When Ba₂PtO₃ (barium platinum oxide) (Immm) is calculated with DFT (r2SCAN), the shear elastic modulus is 49.5 GPa, the modulus of elasticity is 128 GPa, the Poisson ratio (ν) is 0.29, the density is 8.12 g/cm³, the bulk modulus is 98.0 GPa and the AU is 0.87.
We ran DFT (r2SCAN) on the Y-Mg compound Y₈Mg (Fmmm) and found that its C44 is 32.4 GPa, its C55 is 32.6 GPa and its C66 is 32.9 GPa.
When the Ti-Rh-In compound Ti₄RhIn₃ (P4/mmm) is calculated with DFT (r2SCAN), the minimum Ti–Rh interatomic distance is 2.69 Å, the NN In–In separation is 2.95 Å and the NN Ti–Ti separation is 2.95 Å.
We ran DFT (r2SCAN) on NiIr₃B₃ (nickel iridium boride) (R3̄) and found that its formation energy per atom is -0.22 eV atom⁻¹.
We ran hybrid DFT (HSE06) on BaRu2O6 (P-31m) and found that its calculated minimum direct band gap is 2.28 eV.
We ran DFT (r2SCAN) on the V-Pd-Bi compound VPd₉Bi₂ (P4/mmm) and found that its highest spin moment in any atom-centred sphere is 1.92 Bohr magnetons.
We ran DFT (r2SCAN) on La₂NBr₂F (Ibam) and found that its V/N is 22.3 Å³ per atom.
We ran r2SCAN+U on Ba3Cr2O7 (P-1) and found that its V/N is 13.8 Å³ per atom.
We ran r2SCAN+rVV10 on BaGa₂UCl₈ (barium gallium uranium chloride) (Pmmm) and found that its abs(CQ) for Ga is 7.24 MHz and its highest pure quadrupole resonance frequency of gallium is 3.89 MHz.
We ran DFT (r2SCAN) on the Ba-Zn-Ga compound BaZnGa (C2/m) and found that its shear elastic modulus is 15.9 GPa, its modulus of elasticity is 41.0 GPa, its Poisson ratio (ν) is 0.29, its density is 5.55 g/cm³, its bulk modulus is 31.5 GPa and its AU is 3.2.
We ran DFT (r2SCAN) on Ba2AuIn12 (P4/nbm) and found that its average Bader volume per Ba atom is 29.4 Å^3, its average Bader volume per Au atom is 26.7 Å^3 and its average Bader volume per In atom is 28.4 Å^3.
We ran r2SCAN+rVV10 on Rb₂AgBrCl₃ (Amm2) and found that its average on-site plus induced spin moment μs per Ag is 1 Bohr magnetons.